{"formula": "W(110) (clean surface)", "case": "reaction [C4H10O3Si]H* + MoCl5 → [C4H10O3Si]MoCl4* + HCl at a full inhibitor layer of butyltrihydroxysilane (bound by Si(nBu)(OH)3 → SiC4H11O3* + ½ H2; 5.4 per nm²), less one molecule per cell,, 1.48 nm² cell, gas at 10 Pa", "xc": "transition-state theory on optB88-vdW//r²SCAN+rVV10", "remark": "not checked against measurements; an unconfirmed saddle; each molecule is taken to wait as the bound ion; the reference layer relaxed to a lower form; with estimated vibrations", "log10 of the reaction probability per surface collision at 400 °C": 0.0}
{"formula": "amorphous Al2O3 surface bearing 7.2 OH groups per nm²", "case": "reaction [C6H6N]* + Mo(C6H6)2 → [C6H6N]Mo(C6H6)* + C6H6 at a full inhibitor layer of aniline (bound by aniline + OH* → C6H6N* + H2O; 4.5 per nm²), less one molecule per cell,, 1.11 nm² cell, gas at 10 Pa", "xc": "transition-state theory on optB88-vdW//r²SCAN+rVV10", "remark": "not checked against measurements; a structure isn't fully relaxed; from a constrained structure, not a true saddle; one patch of a glass that a learned potential made; the slab has a lower form; the true top may be higher; with estimated vibrations", "log10 of the reaction probability per surface collision at 250 °C": -18.7}
{"formula": "Mo(110) (clean surface)", "case": "reaction Mo(NMe2)4 → C8H23MoN4* + H* (by C-H scission; Mo(NMe2)4 = tetrakis(dimethylamido)molybdenum) at a full inhibitor layer of bis(dimethylamino)dimethylsilane (bound by SiMe2(NMe2)2 → SiC6H17N2* + ½ H2; 2.0 per nm²), 1.54 nm² cell, gas at 10 Pa", "xc": "transition-state theory on optB88-vdW//r²SCAN+rVV10", "remark": "not checked against measurements; the inhibitors move aside, over an unknown barrier; with estimated vibrations", "log10 of the reaction probability per surface collision at 250 °C": -17.6}
{"formula": "bare TiN(100)", "case": "reaction Mo(C6H6)2 → C12H11Mo* + H* (by C-H scission, on the surface's metal atoms) at a full inhibitor layer of bis(dimethylamino)dimethylsilane (bound by SiMe2(NMe2)2 → SiC4H12N* + C2H6N*; 1.1 per nm²), 1.78 nm² cell, gas at 10 Pa", "xc": "transition-state theory on optB88-vdW//r²SCAN+rVV10", "remark": "not checked against measurements; a structure isn't fully relaxed; from a constrained structure, not a true saddle; with estimated vibrations", "log10 of the reaction probability per surface collision at 250 °C": -14.9}